We ran MS0 on Al2Ru3Si in Cmmm and found that its density of states within about 0.2 eV of the Fermi level is 0.559 states/eV per atom. We ran optB86b-vdW on MoTa4 in R-3m and found that its density of states within about 0.2 eV of the Fermi level is 1.078 states/eV per atom. Experimentally, LaFeO3 (Pnma) at ambient pressure has an ordered moment of 4.6 μB (for Fe). When rhombohedral LaFeO3 in R-3c (at 5 GPa) is calculated with PBEsol+SOC, the density of states within about 0.2 eV of the Fermi level is 0.623 states/eV per atom, the largest spin moment on one atom is 2.861 μB and the largest orbital moment on one atom, in size is 0.064 μB. We ran PBEsol on AuCuPd2 in P4/mmm and found that its density of states within about 0.2 eV of the Fermi level is 0.750 states/eV per atom, its mean Fermi velocity is 4.216 10⁵ m/s, its Drude plasma energy (mean over directions) is 6.397 eV, its Drude plasma energy (in the basal plane) is 6.645 eV, its Drude plasma energy (along c) is 5.870 eV and its resistivity times mean free path, ρλ (mean over directions) is 8.845 10⁻¹⁶ Ω m². We ran optB88-vdW on Al5As3N2 in R3m and found that its density of states within about 0.2 eV of the Fermi level is 0.086 states/eV per atom. When Ce3CoSn in Pm-3m is calculated with PBEsol, the density of states within about 0.2 eV of the Fermi level is 3.557 states/eV per atom, the spin polarisation near the Fermi level is 55.54 %, the shear modulus (Hill average) is 19.12 GPa, the Young's modulus (Hill average) is 52.27 GPa, the elastic constant C11 is 78.62 GPa and the elastic constant C12 is 58.71 GPa. We ran rSCAN on HfInIrRh in I-4m2 and found that its density of states within about 0.2 eV of the Fermi level is 0.240 states/eV per atom and its mean Fermi velocity is 7.873 10⁵ m/s. When C3Hf2Mo2N in Pmmm is calculated with MS-PBEl, the density of states within about 0.2 eV of the Fermi level is 0.482 states/eV per atom. Experiment gives unstrained Cu (Fm-3m) a plasma energy of 8.4 eV (300 K, infrared Drude fit). We ran optB86b-vdW on copper in Fm-3m (+2% axial strain in the [110] direction) and found that its density of states within about 0.2 eV of the Fermi level is 0.298 states/eV per atom, its mean Fermi velocity is 11.04 10⁵ m/s, its Drude plasma energy (mean over directions) is 9.028 eV, its resistivity times mean free path, ρλ (mean over directions) is 6.694 10⁻¹⁶ Ω m², its energy relative to the unstrained cell is 1.990 meV/atom and its uniaxial stress, positive in tension is 2.659 GPa. When hexagonal molybdenum monophosphide (biaxially strained by +1% in the (11-20) plane) is calculated with r²SCAN+rVV10, the density of states within about 0.2 eV of the Fermi level is 0.372 states/eV per atom, the mean Fermi velocity is 6.421 10⁵ m/s, the Drude plasma energy (mean over directions) is 5.482 eV, the resistivity times mean free path, ρλ (mean over directions) is 11.56 10⁻¹⁶ Ω m², the energy relative to the unstrained cell is 4.331 meV/atom and the mean in-plane stress, positive in tension is 4.800 GPa. We ran LDA on SiW2 in P-3m1 and found that its density of states within about 0.2 eV of the Fermi level is 0.632 states/eV per atom and its mean Fermi velocity is 6.337 10⁵ m/s. When L12 Pd3V is calculated with HISS (remark: not the ground state), the density of states within about 0.2 eV of the Fermi level is 0.463 states/eV per atom, the spin polarisation near the Fermi level is -52.76 % and the largest spin moment on one atom is 2.583 μB. When BaNi2P2 in I4/mmm (P = 3 GPa) is calculated with optPBE-vdW, the density of states within about 0.2 eV of the Fermi level is 0.746 states/eV per atom. When ordered In0.5GaAl0.5NAs in Pm (in the InGa2AlN2P2 lattice) is calculated with MGGAC, the density of states within about 0.2 eV of the Fermi level is 0.088 states/eV per atom. We ran PBEsol on ordered RuCuZn1.5Cd0.5 in Fmmm and found that its density of states within about 0.2 eV of the Fermi level is 0.421 states/eV per atom. We ran LDA on BiGa4P3 in R3m and found that its density of states within about 0.2 eV of the Fermi level is 0.120 states/eV per atom. We ran PBEsol on MgGaP in P4/nmm and found that its density of states within about 0.2 eV of the Fermi level is 0.378 states/eV per atom, its elastic constant C11 is 71.32 GPa, its elastic constant C12 is 103.5 GPa, its elastic constant C13 is 25.85 GPa, its elastic constant C33 is 107.1 GPa and its elastic constant C44 is 32.12 GPa. We ran LDA (VWN) on Ag3Al4Ti in P4/mmm (in the Ag3CoAl4 lattice) and found that its density of states within about 0.2 eV of the Fermi level is 0.322 states/eV per atom. When AlCa3N in Pm-3m (in the Ca3GaN lattice) is calculated with PBEsol, the density of states within about 0.2 eV of the Fermi level is 0.733 states/eV per atom, the Drude plasma energy (mean over directions) is 3.506 eV and the resistivity times mean free path, ρλ (mean over directions) is 16.21 10⁻¹⁶ Ω m². We ran r²SCAN on AlPt3 in Fm-3m (in the Cu3Al lattice) and found that its density of states within about 0.2 eV of the Fermi level is 0.434 states/eV per atom and its mean Fermi velocity is 5.107 10⁵ m/s. We ran LDA on IrNiPtZr in Pmmm and found that its density of states within about 0.2 eV of the Fermi level is 0.777 states/eV per atom, its mean Fermi velocity is 3.014 10⁵ m/s and its largest spin moment on one atom is 0.000 μB. When PdV in Pmma is calculated with HISS, the density of states within about 0.2 eV of the Fermi level is 0.824 states/eV per atom and the mean Fermi velocity is 4.393 10⁵ m/s. When B20 AlPd (biaxially strained by +1% in the (001) plane) is calculated with MS1, the density of states within about 0.2 eV of the Fermi level is 0.258 states/eV per atom, the energy relative to the unstrained cell is 2.451 meV/atom and the mean in-plane stress, positive in tension is 2.774 GPa. We ran r²SCAN on Co2Ge2TaTi in P4mm (in the TiTaV2Ge2 lattice) and found that its density of states within about 0.2 eV of the Fermi level is 0.620 states/eV per atom, its spin polarisation near the Fermi level is -36.08 % and its largest spin moment on one atom is 1.781 μB.